{"compound": "tetragonal (P42/nmc) ZrO2 with S on 3.12% of the anion sites", "system": "Zr32O62S2 supercell, zero stress", "method": "DFT (PBEsol)", "remark": "not checked against measurements; the tetragonal cell is distorted, and is tetragonal only on average", "pseudocubic short-axis length [Å]": 5.113, "median of the three pseudocubic lattice parameters [Å]": 5.128, "largest of the three pseudocubic cell lengths [Å]": 5.245}
{"compound": "product complex for the gas-phase ligand-exchange reaction RhF6 + Al(CH3)3 → Rh(CH3)F5 + Al(CH3)2F", "system": "spin multiplicity 4", "method": "ωB97X-D3(BJ)", "α minus β electron population on the first reactant's atoms": 2.08}
{"compound": "gas-phase dissociative electron attachment e⁻ + GeMe3(NMe2) → GeMe3 + NMe2⁻", "method": "B2GP-PLYP-D3(BJ)//ωB97X-D3(BJ)", "remark": "not checked against measurements", "thermodynamic threshold energy at 0 K [eV]": 2.82}
{"compound": "TMA on the clean GaSb(110) surface", "system": "molecular adsorbate, areal density 0.63 nm⁻²", "method": "HSE06-D3//r²SCAN+rVV10", "remark": "the same calculation in r2SCAN+rVV10 missed its lab check; counts from the monomer, though the vapour can be largely dimers", "adsorbate binding energy Eb (more negative = stronger binding) [eV]": -1.26}
{"compound": "a-InGaZnO (In:Ga:Zn = 5:1:3)", "system": "O atom (bonded to 1 In and 2 Zn; to 2 In and 2 Zn without the defect; 3.23 Å from the defect) at interstitial H (charge -1; as a hydroxyl; nearest metals Zn at 2.7 Å, In at 2.8 Å, In at 2.8 Å, In at 2.8 Å and Zn at 2.9 Å)", "method": "HSE06 on r²SCAN geometries", "remark": "such values missed their lab check; a learned potential made the glass; it may ionize in a larger cell; metals trap two of the electrons, and in HSE06 such forms are almost never as stable as charge +1; includes a lasting rearrangement of the glass; the sign means little, as η is near 1", "¹⁷O quadrupole coupling C_Q (eQV_zz/h) [MHz]": 4.21}
{"compound": "the aqueous cleavage of the Ge-H bond of Ge(SiH3)(OH)2-H (a cluster model of SiGe) by water", "system": "3 further explicit waters, in pure water, associative path", "method": "ωB97M-V/C-PCM//B3LYP-D4", "remark": "this method missed its lab check; the change with temperature is unreliable; ωB97M-V's barriers for Ge and SiGe are far above those from measured etch rates", "log10 of the Eyring rate constant per bond (s⁻¹) in pure water at 80 °C": -9.4, "log10 of the Eyring rate constant per bond (s⁻¹) in pure water at 160 °C": -6.8}
{"compound": "the intermediate in the aqueous cleavage of the Ge-H bond of Ge(SiH3)2F-H (a cluster model of SiGe) by water", "system": "3 further explicit waters, in pure water, associative path; at this point: adduct", "method": "B3LYP-D4/C-PCM", "r(Ge–H_leaving) [Å]": 1.535, "interatomic distance between Ge and O in the new bond [Å]": 2.507, "bond angle between the newly attached and departing groups [deg]": 78}
{"compound": "substrate-free HfO2 film with a thickness of 6 cation layers, cut parallel to the (001) plane of the polar Pca21 crystal", "system": "c as the polar axis, uptake of 1 H2O per surface plus transfer of 1 H⁺ from the positive to the negative surface, cell area 26 Å²", "method": "one-shot HSE06 on r²SCAN+rVV10 orbitals and geometries", "remark": "not checked against measurements; sensitive to the arrangement of H; the k-mesh can miss a band edge", "E_vac − E_CBM(bulk) at the positive polar face [eV]": 1.43, "electron affinity from the bulk CBM at the negative polar surface [eV]": 0.19}
{"compound": "gaseous Nb(NEt2)2⁺", "system": "triplet, rearranged, cation of: bis(diethylamido)niobium", "method": "B2GP-PLYP-D3(BJ)//ωB97X-D3(BJ)", "remark": "the singlet is spin-contaminated, so the true gap is probably about twice this", "singlet–triplet electronic energy gap (ES − ET) [eV]": 0.10}
{"compound": "[Cu(C3H4N2)(OH)(H2O)3]+ in water", "system": "square pyramidal, doublet, ligand bound by 1 ring N, protonated at ring N; ligand, in any protonation state: pyrazole", "method": "ωB97M-V/SMD//B3LYP-D4 with 12 explicit outer waters", "total charge on the outer waters from IAO population analysis [e]": 0.18}
{"compound": "Sb_Si in ZrSi2(021) (Si termination, depth 5.3 Å)", "system": "axes c < a < b", "method": "r²SCAN+rVV10 on rescaled rev-vdW-DF2 geometries", "remark": "the same calculation in rev-vdW-DF2 missed its lab check on pure metals", "Sb-on-Si defect formation energy E_f (chemical potentials: gas-phase SbH3 − 3/2 H2 for Sb, elemental solid for Si) [eV]": -0.93}
{"compound": "gas-phase reaction Ga(NEt2)3 + H2S → Ga(NEt2)2(SH) + HNEt2", "method": "r²SCAN-D4//PBE0-D3(BJ)", "remark": "not checked against measurements; the reactants first form a complex; the barrier from the reactants' complex may be much higher", "enthalpy of activation at 298 K (one step, relative to separated reactants) [kJ/mol]": -16.8}